BaTa2O6 (Fm-3m) / DFT (r2SCAN) / calculated band-gap energy 2.48 eV; vs expt.: BaTa2O6 (orthorhombic): band gap = 4.1 eV
Pd(111) at −0.3% strain, 180 °C / RPBE harmonic vibrations / frequency of the M–CO stretching mode for atop-bound CO 446 cm^-1
RbLiO (#62) / DFT (r2SCAN) / theoretical density 3.56 g/cc / formation energy ΔE_cp relative to the most competing phases 0 meV atom⁻¹ / atomisation energy per atom 3.24 eV atom⁻¹
CaPb3 (#221) / r2SCAN+rVV10 / magnetization M 0.00 μB per atom
Ra5Sc4O11 (#9), compare: mixture / RPBE / GGA-RPBE atomic volume 19.17 Å³/atom / E_form (GGA-RPBE) -2.791 eV atom⁻¹
La2ThN3 (#139), (110) surface / DFT (PBE) / workfunction 1.58 eV
Pd on Rh(100), at 650 K and 30 ML/s / DFT (PBE) / on-terrace diffusion activation energy E_a 0.725 eV
HfIr2Pt (#12) / DFT (r2SCAN) / magnetization M 0.00 μB per atom
Li2PbCl6 (#162) / r2SCAN+rVV10 / theoretical density 3.66 g/cc / formation energy ΔE_cp relative to the most competing phases 70 meV atom⁻¹ / atomisation energy per atom 2.99 eV atom⁻¹
CsCu4Sb2 (#194) / r2SCAN+rVV10 / theoretical density 6.82 g/cc / formation energy ΔE_cp relative to the most competing phases 32 meV atom⁻¹ / atomisation energy per atom 3.43 eV atom⁻¹ / Fermi-level density of states 0.25 per eV per atom
ScPd2Tl (#225) / r2SCAN+rVV10 / atomic volume 17.6 Å³/atom
anhydrous lithium hydroxide (#164) / r2SCAN+rVV10 / theoretical density 1.54 g/cc / formation energy ΔE_cp relative to the most competing phases 42 meV atom⁻¹; vs expt.: LiOH (tetragonal, P4/nmm): density = 1.46 g/cm³ (298 K)
PbSnTe2 (#166), (10-14) surface / r2SCAN+rVV10 / ionization potential 4.44 eV
NbTe2I2 (C2/m) / vdW-DF-cx / atomic volume 31.8 Å³/atom
CsPd2Pb3 (P-6m2) / r2SCAN+rVV10 / atomic volume 28.4 Å³/atom
EuMgF4 (#36) / DFT (r2SCAN) / heat of formation -3.94 eV atom⁻¹
Th2UAl4 (Immm) / DFT (r2SCAN) / atomic volume 25.2 Å³/atom
Hf2Br6Cl (C2/m), (001) surface, against: TiO2 / band alignment (HSE06, as a correction to r2SCAN+rVV10) / conduction-band discontinuity ΔE_c with respect to rutile TiO2 (HSE06) 0.97 eV / HSE06 valence band offset E_v(rutile TiO2) − E_v(material) -3.24 eV / limiting carrier injection barrier from rutile TiO2 (HSE06) -3.24 eV
KCoO2 (I-42d) / r2SCAN+U / heat of formation -1.42 eV atom⁻¹
BAs (P63mc) / DFT (r2SCAN) / heat of formation -0.10 eV atom⁻¹
KNaCd2F6 (#26) / DFT (r2SCAN) / atomic volume 15.1 Å³/atom
Ba5Nb2O10 (#5) / DFT (r2SCAN) / atomic volume 16.5 Å³/atom
10^17.68 cm⁻³ Cd-doped InSe from growth at 650 °C and anion share 0.77 / VASP (PBEsol with hybrid band edges) / log10 p (cm^-3) 1.023 / log10(compensating charge concentration [cm^-3]) 17.93 / solid solubility as log10(atoms/cm³) 18.45 / supersaturation of the dopant -0.234 eV
Pt2BiSb (P-6m2) / r2SCAN+rVV10 / theoretical density 13.79 g/cc / formation energy ΔE_cp relative to the most competing phases 23 meV atom⁻¹ / atomisation energy per atom 4.73 eV atom⁻¹ / Fermi-level density of states 0.46 per eV per atom
Ba2Y2Pd3Pt (#25) / DFT (r2SCAN) / theoretical density 7.48 g/cc / atomisation energy per atom 4.60 eV atom⁻¹ / Fermi-level density of states 0.62 per eV per atom
Cd(cyanogen)(pyrazine)TaOF5 at −2% strain / VASP (PBE-D3) / pore-limiting diameter 2.68 Å / E_b(CO2) 34.4 kJ mol⁻¹ / E_b(C2H2) 45.5 kJ mol⁻¹
CaY2Cu3Si3 (#187) / DFT (r2SCAN) / atomic volume 19.1 Å³/atom
scandium oxysulphide (#164), (01-11) surface / DFT (r2SCAN) / ionisation potential (IP) with the slab's exchange-correlation functional 5.66 eV / electron affinity χ at the slab's level of theory 3.29 eV
Ta3Sb (#223), (211) surface / r2SCAN+rVV10 / surface energy γ 2.36 J m-2
Pb6HBr13 (#12) / r2SCAN+rVV10 / heat of formation -0.96 eV atom⁻¹
trisodium orthovanadate (#121) / the learned potential PET-OMATPES, at its own relaxed structure and not DFT's / MLIP-relaxed volume 14.63 Å³/atom / E_f (MLIP energies, MLIP-relaxed geometries) -2.299 eV atom⁻¹ / ML-potential decomposition energy (negative if stable, all structures relaxed with the same potential) 22 meV atom⁻¹; vs expt.: Na3VO4 (phase not stated): formation enthalpy = -420.2 kcal/mol (298 K)
Si: the Si(001) surface with 1 N, 3 P and 2 H added, and 3 Si removed, structure 6327b1 / our DFT code (PBEsol) / energy change from the start 0.53 eV